First-principles data

| compound | theory | remark | segregation energy, E_seg, with respect to the most stable bulk site in W (negative for attraction) [eV] |
|---|---|---|---|
| Si diffusion along the Σ5 (310)[001] symmetric tilt grain boundary in bcc W | DFT (PBEsol) | the same calculation in r2SCAN missed its lab check | -0.95 |